r²SCAN+D3(BJ) gives a nanosheet of Li2UBr6 (space group P-31c) (2 layers) (remark: not the ground state) a hole effective mass (harmonic mean over directions) of 5.083 m_0 and a max. atomic spin moment ms of 1.957 Bohr magnetons. OFR2 gives L21 MnCu2In a density of electronic states g(E) within roughly 0.2 eV on either side of the Fermi level of 0.356 states/eV per atom, a ⟨vF⟩ of 7.739 10⁵ m/s, a DOS spin polarization near EF of -16.53 % and a max. atomic spin moment ms of 3.807 Bohr magnetons. PET-MAD-S 1.6 (machine-learned potential) gives Hf4Ti8BiSb3 (space group Cm) an isotropic shear modulus μ (Hill approximation) of 37.24 GPa, an aggregate Young's modulus Y (VRH) of 99.92 GPa, a largest normal-mode wavenumber at the simulation cell's Brillouin-zone center of 275.6 cm⁻¹, an alloy formation enthalpy from the Cmcm parent compounds HfTi2Sb and HfTi2Bi of 3.098 meV per atom, a Poisson's ratio νH in the Hill approximation of 0.342 and a longitudinal wave velocity of the polycrystalline aggregate of 4.201 km/s. DFT-HSE06 gives Pu2ZnGa3 (space group R-3m) a density of electronic states g(E) within roughly 0.4 eV on either side of the Fermi level of 0.636 states/eV per atom, a DOS spin polarization near EF of 56.09 % and a max. atomic spin moment ms of 4.934 Bohr magnetons. DFT-r2SCAN predicts that Zr4TiO5 (space group C2/m) (remark: doubtful: the average over energy may be far from the value at the Fermi level itself, and can even change the other way) has a density of electronic states g(E) within roughly 0.4 eV on either side of the Fermi level of 0.305 states/eV per atom. DFT-r2SCAN predicts that Sb substituting for Te in Li2PdTeO6 (space group R3) (1 in 4) has a ΔE_sub of 0.4 eV. DFT-PBEsol gives Cd_Zn in Zn2Ti3O8 (space group C2/m) (1 in 4) a theoretical maximum gap around the Fermi energy of 2.455 eV and a theoretical E_gap (HOMO-LUMO) of 2.455 eV. DFT-HSE06 predicts that Bi_Cd (next to 3 S and 1 Se) in MgCd3S3Se (space group P1) (1 in 12) has a cell parameter a of 4.196 Å, a cell parameter along the b axis of 7.226 Å, a length of lattice vector c of 7.294 Å, a doped-site bond distance d_avg, averaged over the 4 nearest neighbours of 2.841 Å and a volume change per atom of 1.837 %. DFT-PBEsol gives a (10-11) slab of Mn3Ge (space group P63/mmc) (15.0 Å film) (remark: doubtful) an electron work function of 3.9 eV. DFT-r2SCAN gives Al_Ti^{0} in TiAl7 (space group Fm-3m) (32-atom cell) a mean outward displacement of first-shell atoms from the defect site of 0.014 Å and a max. displacement of host atoms of 0.018 Å. MACE-MPA-0 (machine-learned potential) gives Ge_C (site 1 of 5) in SiC (space group P3m1) (1 in 35) a ΔE_sub of 4.4 eV. r²SCAN+D4 predicts that a nanosheet of CBiO3 has a theoretical maximum gap around the Fermi energy of 2.857 eV and a theoretical E_gap (HOMO-LUMO) of 2.857 eV. DFT-r2SCAN gives As_Se (next to 1 Cr, 3 Na and 2 Sc) in Na2ScCrSe4 (space group P2/m) (1 in 16) a total magnetization of the cell of 11 Bohr magnetons and a max. atomic spin moment ms of 3.081 Bohr magnetons. HISS predicts that a (110) slab of CsAuSe3 (space group C2/c) (11.0 Å film) (remark: doubtful: it includes the strain energy of another functional's geometry) has a γ_surf of 0.1 J/m2. DFT-HSE06 predicts that a neutral Hf-on-Al antisite in HfGaAl2 (space group I4/mmm) (36-atom cell, from the pure elements) (remark: doubtful: it includes the strain energy of another functional's geometry) has an E_form of 1.3 eV. r²SCAN+SOC predicts that a (100) slab of LaPdZnGa2 (space group I-4m2) (8.7 Å film) (remark: doubtful: it includes the strain energy of another functional's geometry) has a γ_surf of 1.2 J/m2. GAM gives HfAuZn4 (space group Cmmm) a density of electronic states g(E) within roughly 0.4 eV on either side of the Fermi level of 0.356 states/eV per atom. r²SCAN+D3(BJ) gives the (100) surface of CaMgCu (space group P4/nmm) (16.9 Å film) a theoretical band gap of 0.0 eV. DFT-r2SCAN predicts that W_Cr in CrGaAl2 (space group I4/mmm) (1 in 8) has a cell parameter a of 3.792 Å, a length of lattice vector c of 8.165 Å, a doped-site bond distance d_avg, averaged over the 12 nearest neighbours of 2.760 Å and a volume change per atom of 0.320 %. MS-PBEl predicts that a (110) slab of LaYAgAl (space group F-43m) (5.2 Å film) (remark: doubtful) has a density of electronic states g(E) within roughly 0.2 eV on either side of the Fermi level of 1.256 states/eV per atom. DFT-HSE06 gives SrCoZnP (space group P4/nmm) (remark: doubtful: it includes the strain energy of another functional's geometry) a ΔHf of -0.5 eV per atom. DFT (LDA) gives a (10-10) slab of MgTiN2 (space group R-3m) (4.3 Å film) an electron work function of 4.1 eV. MS-PBEl predicts that Sb_Sn in Mg4HfSnO8 (space group F-43m) (1 in 4) has a theoretical maximum gap around the Fermi energy of 2.185 eV and a theoretical E_gap (HOMO-LUMO) of 0.000 eV. DFT-HSE06 predicts that Si_Rh^{0} in YbRh2Si2 (space group I4/mmm) (25-atom cell, from the pure elements) (remark: doubtful: it includes the strain energy of another functional's geometry) has an E_form of 3.2 eV.